Simulation summary

At the r2SCAN level, Dy1 Mn2 Si2 in I4/mmm shows an avg. Bader charge (Dy) of 1.57 e, an avg. Bader charge (Mn) of 0.14 e and an avg. Bader charge (Si) of -0.93 e.
According to r2SCAN, Ga1 Sc2 Zn5 in Cmcm has an avg. Bader charge (Sc) of 1.55 e, an avg. Bader charge (Zn) of -0.43 e and an avg. Bader charge (Ga) of -0.94 e.
According to r2SCAN, Ag1 Cu2 Zn3 in P4/mmm has an avg. Bader charge (Cu) of -0.19 e, an avg. Bader charge (Ag) of -0.25 e and an avg. Bader charge (Zn) of 0.21 e.
According to r2SCAN, Co3 Si5 Tb2 in Ibam has an avg. Bader charge (Tb) of 1.56 e, an avg. Bader charge (Co) of -0.76 e and an avg. Bader charge (Si) of -0.17 e.
According to r²SCAN+rVV10, Rb2 Te2 Zn1 in Ibam has an avg. Bader charge (Rb) of 0.78 e, an avg. Bader charge (Zn) of 0.55 e and an avg. Bader charge (Te) of -1.06 e.
At the r2SCAN level, Ba5Pd6 in Cmmm shows an avg. Bader charge (Ba) of 1.17 e and an avg. Bader charge (Pd) of -0.98 e.
At the r2SCAN level, Ge3 La5 Se1 in P6₃/mcm shows an avg. Bader charge (La) of 1.39 e, an avg. Bader charge (Ge) of -1.88 e and an avg. Bader charge (Se) of -1.32 e.
According to r²SCAN+rVV10, Cs1 Sn1 Te3 Y1 in P2₁/m has an avg. Bader charge (Cs) of 0.78 e, an avg. Bader charge (Y) of 1.87 e, an avg. Bader charge (Sn) of 0.51 e and an avg. Bader charge (Te) of -1.05 e.
According to r2SCAN, Mn4 Mo1 Nb5 in P4/mmm has an avg. Bader charge (Nb) of 0.70 e, an avg. Bader charge (Mo) of -0.62 e and an avg. Bader charge (Mn) of -0.72 e.
According to r²SCAN+rVV10, Cl6 K4 Sr1 in R3̄c has an avg. Bader charge (K) of 0.87 e, an avg. Bader charge (Sr) of 1.57 e and an avg. Bader charge (Cl) of -0.84 e.
At the r²SCAN+rVV10 level, C₁₄H₁₄CuN₂O₆ in P1̄ shows an avg. Bader charge (N) of -1.32 e, an avg. Bader charge (H) of 0.16 e, an avg. Bader charge (Cu) of 1.21 e, an avg. Bader charge (C) of 0.46 e and an avg. Bader charge (O) of -1.22 e.
At the r2SCAN level, LaSnF5 in C2/c shows an avg. Bader charge (La) of 2.39 e, an avg. Bader charge (Sn) of 1.61 e and an avg. Bader charge (F) of -0.80 e.